{"formula": "surface-hydroxylated anatase TiO2(001) (4.7 OH_t/nm²)", "case": "O atom (in CH3O3S; bonded to S, and to Ti of the surface; one of 2 alike) of the adsorbed product of the step OH* + MeSO3H → O3SMe* + H2O, coverage 0.78 per nm²", "xc": "HSE06 ΔSCF on r2SCAN+rVV10 geometries", "remark": "its lab check passed, but had no case like this; the real surface's full reconstruction is left out; the product may have lower forms", "O 1s binding energy (referenced to the vacuum level of the adsorbate-free surface, calibrated to one measured line) [eV]": 537.92, "ΔBE(O 1s) vs. the substrate peak [eV]": 2.16}
{"formula": "hydroxyl-covered monoclinic HfO2(-111) with OH densities of 2.3 nm⁻² (terminal) and 2.3 nm⁻² (bridging)", "case": "surface O atom (bonded to 2 H and Hf; donating an H bond to Cl; 0.4 Å above the adsorbate-free surface's top heavy atom) beside intact adsorbed NbCl5, coverage 0.76 per nm²", "xc": "PBEsol ΔSCF on r2SCAN+rVV10 geometries", "remark": "its lab check passed, but had no case like this; a bond of the surface opens", "O 1s binding energy (referenced to the vacuum level of the adsorbate-free surface, calibrated to one measured line) [eV]": 538.73, "ΔBE(O 1s) vs. the substrate peak [eV]": 3.38}
{"formula": "hydroxyl-covered wurtzite-type ZnO(0001) bearing 5.6 bridge-bonded OH groups per square nanometer", "case": "surface O atom (bonded to Zn, and to Sn of the adsorbate; 0.6 Å above the adsorbate-free surface's top heavy atom) beside the adsorbed product of the step O-SnCl3* + H2O → O-SnCl2(OH)* + HCl (earlier: SnCl4 binds at O-H and loses Cl as HCl), coverage 0.92 per nm²", "xc": "HSE06 ΔSCF on r2SCAN+rVV10 geometries", "remark": "its lab check passed, but had no case like this; the slab has an unscreened polarization field; the slab's own field lowers the top's lines by roughly 0.2 eV against the substrate's; the product may have lower forms", "O 1s binding energy (referenced to the vacuum level of the adsorbate-free surface, calibrated to one measured line) [eV]": 532.46, "ΔBE(O 1s) vs. the substrate peak [eV]": -0.66}
{"formula": "OH-terminated α-cristobalite SiO2(101) bearing 4.9 single Si–OH groups per square nanometer", "case": "O atom (bonded to C and Al; accepting an H bond from O; one of 2 alike) of intact adsorbed Al(OEt)3, coverage 0.61 per nm²", "xc": "HSE06 ΔSCF on r2SCAN+rVV10 geometries", "remark": "its lab check passed, but had no case like this", "O 1s binding energy (referenced to the vacuum level of the adsorbate-free surface, calibrated to one measured line) [eV]": 536.74, "ΔBE(O 1s) vs. the substrate peak [eV]": -1.21}
{"formula": "hydroxyl-terminated α-Al2O3(0001) at a bridging OH coverage of 15.3 nm⁻²", "case": "surface O atom (bonded to H and 2 Al, and to W of the adsorbate; donating 2 H bonds to O; level with the adsorbate-free surface's top heavy atom) beside the adsorbed product of the step O-H* + O-WF5* → (O)2WF4* + HF (earlier: WF6 binds at O-H and loses F as HF), coverage 0.73 per nm²", "xc": "PBEsol ΔSCF on r2SCAN+rVV10 geometries", "remark": "its lab check passed, but had no case like this; the product may have lower forms", "O 1s binding energy (referenced to the vacuum level of the adsorbate-free surface, calibrated to one measured line) [eV]": 536.11, "ΔBE(O 1s) vs. the substrate peak [eV]": 1.77}
{"formula": "adsorbate-free hexagonal La2O3(0001)", "case": "surface O atom (bonded to 3 La, and to Si of the adsorbate; 0.6 Å above the adsorbate-free surface's top heavy atom) beside intact adsorbed SiMe2(NMe2)2, coverage 0.83 per nm²", "xc": "PBEsol ΔSCF on r2SCAN+rVV10 geometries", "remark": "its lab check passed, but had no case like this; a little less sure, as it converged slowly", "O 1s binding energy (referenced to the vacuum level of the adsorbate-free surface, calibrated to one measured line) [eV]": 534.61}
{"formula": "bare monoclinic-phase ZrO2 (-111) substrate", "case": "surface O atom (bonded to 3 Zr, and to O of the adsorbate; 0.6 Å below the adsorbate-free surface's top heavy atom) beside adsorbed atomic O, coverage 0.75 per nm²", "xc": "HSE06 ΔSCF on r2SCAN+rVV10 geometries", "remark": "its lab check passed, but had no case like this; less sure, as electrons probably drifted into a level that the hole pulls down", "O 1s binding energy (referenced to the vacuum level of the adsorbate-free surface, calibrated to one measured line) [eV]": 537.67, "ΔBE(O 1s) vs. the substrate peak [eV]": 2.50}